DFT results

When SrCaAuZn [Amm2] is calculated with DFT (r2SCAN), the calculated energy gap is 0.00 eV. We ran hybrid DFT (HSE06) on the magnesium manganese oxide MgMn$_{4}$O$_{8}$ [Imm2] and found that its calculated energy gap is 2.12 eV.